{"formula": "amorphous HfAl2O5", "case": "one Ne atom", "xc": "r²SCAN on r²SCAN+rVV10 geometries", "remark": "not checked against measurements; a learned potential made the glass", "solution energy at the lowest site (from the free gas, negative if bound, median over 5 cells) [eV]": 0.63}